Task: estimate the r²SCAN+rVV10 result for AgAsSb2 (P4mm, tetragonal).
Answer: calculated E_g 0.00 eV

Q: What does HSE06 give for wurtzite-stannite CZGeS?
A: The calculated E_g is 1.76 eV.
In experiments on Cu2ZnGeS4 (Pmn21), the band gap is 2.25 eV (wurtz-stannite, direct).